DFT results

Q: What does transition-state theory on HSE06-D3(BJ)//r2SCAN+rVV10 give for the reaction Hf(OtBu)4 → Hf(OtBu)3* + OtBu* (Hf(OtBu)4 = tetrakis(tert-butoxo)hafnium) on hydroxylated m-ZrO₂(1̄11) with 4.5 × 10¹⁴ bridging OH/cm² (1.33 nm² cell, gas at 10 Pa) (remark: r2SCAN+rVV10 missed its lab check on sticking probabilities; a lower path may exist; crowded by its periodic images; includes a rearrangement of the surface; the product can fall back, so it assumes a further step that takes 1 s; the saddle may be that of another motion; with estimated vibrations)?
A: The log10 of the site-normalised net rate (s⁻¹) at 150 °C, parallel reactions not considered is -7.6, the log10 of the site-normalised net rate (s⁻¹) at 250 °C, parallel reactions not considered is -6.0, the log10 of the site-normalised net rate (s⁻¹) at 350 °C, parallel reactions not considered is -5.0 and the log10 of the site-normalised net rate (s⁻¹) at 450 °C, parallel reactions not considered is -5.4.

Task: estimate the DFT-r2SCAN result for aluminum segregated at the Mo(110)∥Si-terminated 3C-SiC(111) coincidence interface (one solute atom per 0.84 nm², matched at 6:5 surface cells, rotated by 19.5°, SiC strained by 2.3% and 0.2%) (remark: not checked against measurements; an idealized interface, with no sites tried inside the SiC).
Answer: ΔE_seg (free surface) for a solute moving from a bulk Mo substitutional site onto the Mo fracture surface, negative if bound -0.98 eV

Task: estimate the binary-encounter-Bethe (BEB) theory on Hartree-Fock orbitals with an ωB97M-V threshold result for gaseous CF3NO (name: trifluoronitrosomethane).
Answer: peak electron-impact TICS 6.69 Å²

Task: estimate the r2SCAN+rVV10 result for the reaction OH* + Si(nBu)(OH)3 → C4H11O3Si* + H2O (Si(nBu)(OH)3 = butyltrihydroxysilane) on amorphous SiO2 with 4.1 OH per nm² (1.45 nm² cell) (remark: this method missed its lab check on barriers; one patch of a glass that a learned potential made; the adsorbed and transition states count from slightly different forms of the surface; the reference surface relaxed to a lower form; the slab has a lower form).
Answer: activation energy from the adsorbed state 1.33 eV

Q: What does DFT-r2SCAN give for Cl-for-Mo substitution at the CSL interface of tetragonal MoSi₂(110) and WC-type TaN(0001) (Ta-terminated) (one solute atom per 0.71 nm², matched at 4:9 surface cells, rotated by 0.1°, TaN strained by 2.8% and 2.5%) (remark: this method missed its lab check; an idealized interface, with no sites tried inside the TaN; the host has moments that may be an artifact; the conductor would break within itself first)?
A: The ΔW_sep per solute atom (Rice-Wang), solute on the TaN fracture surface, negative for embrittlement is -5.52 eV and the change in ideal work of separation per unit area on solute segregation, solute remaining on the TaN surface is -1.25 J m⁻².

Q: What does LC-ωPBE-D3(BJ)/SMD//B3LYP-D4 give for the reaction of F⁻(aq) with the low-k SiOCH model cluster SiF₃-CH₃ that breaks the Si–C bond (3 further explicit waters, etchant at 1 mol/L, associative path) (remark: this method missed its lab check; the change with temperature is unreliable)?
A: The base-10 logarithm of the per-bond Eyring rate in s⁻¹ at 80 °C and an etchant concentration of 1 mol L⁻¹ is -8.0.

Task: estimate the ωB97M-V without VV10//ωB97X-D3(BJ) result for gaseous Ir(NH2)3 (name: triamidoiridium) (remark: not checked against measurements).
Answer: average static electronic dipole polarizability 10.7 Å^3

Q: What does ωB97M-V//ωB97X-D3(BJ) give for the gas-phase dissociation SnMe3I⁻ → SnMe2I⁻ + CH3 (remark: not checked against measurements)?
A: The energy of dissociation at 0 K is 0.98 eV.

Task: estimate the PBE0-D3(BJ)//ωB97X-D3(BJ) result for the gas-phase ion-pair formation e⁻ + TMDSO → (CH3)2SiHOSi(CH3)2⁺ + H⁻ + e⁻ (parent molecule: 1,1,3,3-tetramethyldisiloxane) (remark: not checked against measurements).
Answer: thermodynamic threshold energy at 0 K 9.09 eV

Task: estimate the r2SCAN+rVV10 result for a periodic stack of TiO₂ and HfO₂ (001) layers sharing one rutile lattice (1 and 1 cation planes in turn, stress-free, space group Cmm2) (remark: not checked against measurements).
Answer: proportion of the valence band edge derived from oxygen states 0.99, relative contribution of Ti orbitals to the CB edge 0.81, relative contribution of Hf orbitals to the CB edge 0.11 and relative contribution of O orbitals to the CB edge 0.08

Q: What does rev-vdW-DF2 give for Hf(NH3)CpCl adsorbed on Hf/N-terminated HfN(100) (remark: the program warned about an electronic state)?
A: The net Bader charge of the adsorbate is -0.15 e, the ΔΦ_ads at an area of 1.03 nm² per adsorbate is -0.10 eV and the ω_max of the adsorbate (harmonic) is 3436 1/cm.

Q: What does DFT-HSE06 give for an iron substitutional on aluminum (Fe_Al) in alpha-alumina (space group R3̄c, rhombohedral) (charge +2, spin 3/2, about C3 symmetry, nucleus: Al with 6 O at 1.82 to 2.03 Å, 2.68 Å from the atom with the most spin) (remark: the isotropic part lacks core polarization)?
A: The isotropic component of the aluminum-27 hyperfine interaction is 1.75 MHz and the axial part b of the aluminum-27 hyperfine interaction (A∥ = A_iso + 2b) is 1.10 MHz.

Task: estimate the r2SCAN+rVV10//rev-vdW-DF2 result for the reaction MoCp2Cl* + Al(CH3)3Cl* → Mo(CH3)Cp2Cl* + Al(CH3)2Cl* on Mo(110) (remark: the same calculation in rev-vdW-DF2 missed its lab check; a pose with a barely broken bond is lower; close to its periodic image, so may depend on the cell's size; the barrier may be far too high, as the path may not begin at the reactant's lowest pose; only an estimate, as no saddle converged).
Answer: Ea relative to separately adsorbed reactants 2.20 eV

Task: estimate the transition-state theory on rev-vdW-DF2//r2SCAN+rVV10 result for the reaction Mo(C6H6)2 → C12H11Mo* + H* (by C-H scission, on the surface's metal atoms) at a full inhibitor layer of aniline (bound by aniline → C6H6N* + ½ H2; 4.5 per nm²), less one molecule per cell, on clean TiN(100) (1.78 nm² cell, gas at 10 Pa) (remark: not checked against measurements; other bonds change too; with estimated vibrations).
Answer: Arrhenius activation energy referenced to the adsorbed state at 250 °C 0.94 eV and log10(k/s⁻¹) from the adsorbed state at 250 °C 3.7

Task: estimate the HSE06 on r2SCAN geometries result for GaN (space group P63mc) doped with 2.7×10²¹ cm⁻³ Se (6.25% of the N sublattice) (periodic array of neutral dopants, at the undoped r2SCAN lattice, no spin-orbit coupling) (remark: not checked against measurements).
Answer: computed band gap Eg of the undoped host 3.199 eV

Task: estimate the ωB97M(2)//PBE0-D3(BJ) result for the gas-phase reaction CoCp(CO)(SMe2) → CoCp(CO) + Me2S (remark: this method missed its lab check; far from the other functionals; a ground state's spin is unsure).
Answer: bond strength as the dissociation enthalpy at T = 298 K 227.6 kJ mol⁻¹

Task: estimate the r2SCAN + T-matrix and Boltzmann transport result for a gold substitutional on germanium (Au_Ge) in zinc-blende GeSi (ordered model, charge -1, no free-carrier scattering, 1e20 defects/cm³) (remark: this method missed its lab check on dopants that give free carriers; rough, as its electronic state depends on the k-points; the real, disordered material conducts heat much less well; sensitive to a small gap between the defect's levels).
Answer: lattice thermal conductivity at 300 K with a boundary scattering length of 20 nm 6.79 W/(m·K), lattice thermal conductivity at 300 K with a boundary scattering length of 100 nm 11.9 W/(m·K) and lattice thermal conductivity at 300 K with a boundary scattering length of 1000 nm 16.6 W/(m·K)

Task: estimate the PBE0-D3(BJ)/SMD//B3LYP-D4 with no outer waters result for the aqueous conversion of [VO2F2]⁻ (tetrahedral, singlet) to [VO2F2(H2O)2]⁻ (octahedral, singlet) (balanced by liquid water) (remark: not checked against measurements).
Answer: ΔG⦵ at 25 °C 44.7 kJ mol⁻¹

Q: What does transition-state theory on r2SCAN+rVV10 give for the reaction N-SiH2I* + NH2 → N-SiHI* + NH3 (hydrogen abstraction by a radical; following N-H* + SiH2I2 → N-SiH2I* + HI; the grafted Si is bonded to one NH of the surface) on β-Si₃N₄(0001) surface with 6.0 NH₂/nm² and 6.0 NH/nm² (1.50 nm² cell) (remark: not checked against measurements)?
A: The log10 of the first-order rate constant in s⁻¹ for barrier crossing from the adsorbed state at 300 °C is 11.0 and the log10 of the first-order rate constant in s⁻¹ for barrier crossing from the adsorbed state at 400 °C is 11.1.

Q: What does PBEsol ΔSCF on r2SCAN geometries give for interstitial Zn in wurtzite ZnO (space group P63mc) (charge +2, atom: Zn with 6 O at 2.03 to 2.33 Å and 6 Zn at 2.42 to 2.68 Å, part of the defect) (remark: such values missed their lab check, which had only other elements)?
A: The Zn 2p core-level binding energy shift from the defect-free crystal is 1.95 eV.

Q: What does LAK ΔSCF on r2SCAN geometries give for the O atom (of those within 4 Å) whose 1s level changes most at an O vacancy holding one H (charge +1) in amorphous indium gallium oxide with an atomic In:Ga ratio of 1:1 (remark: not checked against measurements; a learned potential made the glass; some sites include a lasting rearrangement of the glass)?
A: The 1σ scatter in ΔEB(O 1s) over 12 sites is 0.27 eV.

Task: estimate the rev-vdW-DF2 result for the reaction CH₃CH(CH₃)CH₃* → CH₃C(CH₃)CH₃* + H* on Ru/Si-terminated CsCl-type RuSi(110) (remark: not checked against measurements).
Answer: ΔEr (each adsorbed species calculated separately) 0.68 eV

Q: What does rev-vdW-DF2//r2SCAN+rVV10 give for the reaction SiH2I2 → SiH2I* + I* at a full inhibitor layer of (dimethylamino)trimethylsilane (bound by SiMe3(NMe2) → SiC5H14N* + ½ H2; 2.0 per nm²) on W (110), bare (1.48 nm² cell) (remark: not checked against measurements; other bonds change too; the inhibitors move aside, over an unknown barrier)?
A: The adsorbed-product state energy with respect to the isolated reactants is -3.50 eV.

Q: What does r2SCAN on r2SCAN+rVV10 geometries give for a free-standing (010) film of 6 cation layers cut from polar orthorhombic (Pca21) HfO2 (polar axis c, with 2 NH3 taken up on each face per 26 Å² cell) (remark: not checked against measurements)?
A: The surface energy (mean of both faces, relative to the crystal and free NH3 at 0 K) is 0.7 J m⁻², the E − E_ref (ref.: bulk monoclinic P21/c with isolated NH₃ at 0 K) is 252.4 meV per cation, the E(parent bulk) − E(monoclinic P21/c bulk) is 61.7 meV per cation and the ΔE_ads per NH₃ vs. the bare slab (exothermic if negative) is -1.137 eV.